Computed values

HSE06 gives Ga on Si's site near the interface of amorphous SiO2 on amorphous InGaZnO4 (5.7 Å into the amorphous SiO2 from interface 2, at a site bonded to 4 O) (remark: one site in one model; shallow levels aren't counted) an equilibrium trap charge state with EF at Ev of a-InGaZnO4 of 1 e and a q at EF = E_CBM of amorphous InGaZnO4 of -1 e. HSE06 predicts that an O vacancy with extra SH, near the a-Al2O3/a-InGaZnO4 interface (0.2 Å from interface 1 on the amorphous InGaZnO4 side) (remark: one site in one model; shallow levels aren't counted; the passivant doesn't stay bonded at the defect; a more oxidized form may be more stable) has an equilibrium trap charge state with EF at Ev of a-InGaZnO4 of 5 e.